Calculated properties

formula; case; method; remark; favored defect charge state with the Fermi level at E_V of β-Ga2O3 [e]; stable charge state at E_F = CBM of β-Ga2O3 [e]
near-interface O vacancy complexed with 2 H atoms at a-Al2O3/β-Ga2O3(-201); in the amorphous Al2O3, 3.1 Å away from interface 1; HSE06; "one site in one model; shallow levels aren't counted; the passivant doesn't stay bonded at the defect; its depth differs with its charge"; 4; 2
N on O's site with added H near the interface of amorphous SiO2 on β-Ga2O3(-201); 3.1 Å into β-Ga2O3 from interface 1; TASK; "one site in one model; shallow levels aren't counted; the passivant doesn't stay bonded at the defect"; 2; 0.00